{"compound": "amorphous oxide with a metal composition of In:Ga:Zn = 3:1:2", "system": "O atom (neighbours Ga at 1.88 Å (which has 4 O), In at 2.08 Å (5 O), Zn at 2.16 Å (4 O), In at 2.28 Å (6 O); 2.06 Å from the defect) at an O vacancy (charge +2; the missing O was bonded to 1 In, 1 Ga and 1 Zn; nearest metals Zn at 1.8 Å, Ga at 2.0 Å, In at 2.6 Å, In at 3.3 Å and In at 3.4 Å), broadened by 1 eV, energy scale aligned to the experimental peak of ZnO", "method": "r2SCAN with half a core hole", "remark": "such values missed their lab check; a learned potential made the glass; the structure isn't a minimum in HSE06", "oxygen K-edge photoabsorption onset (defined by σ reaching 0.25 Mb) [eV]": 531.90, "O K-edge XAS centroid (528–548 eV) [eV]": 538.80, "O K-edge NEXAFS peak position (1st of 4) [eV]": 533.9, "O K-edge photoabsorption peak location (no. 2 of 4) [eV]": 536.8, "O K-edge photoabsorption peak location (no. 3 of 4) [eV]": 539.4, "E_peak (O K-edge XAS, peak 4 of 4) [eV]": 541.2}
{"compound": "beta-Si3N4", "space_group": "P6_3/m", "system": "vacant N site next to C incorporated on the Si sublattice, 3-coordinate N site, mean N–Si bond length 1.74 Å, spin-only moments 1 μB (charge -2) and 0 μB (charge -3), charge -2 in a higher-lying local minimum", "method": "HSE", "remark": "it has rearranged away from the named sites; the same atoms are lower as another defect; such values missed their lab check", "free-to-bound emission linewidth at 0 K (electron capture in charge state -2) [eV]": 0.54, "emission FWHM at 0 K for hole capture in charge state -3 [eV]": 0.68}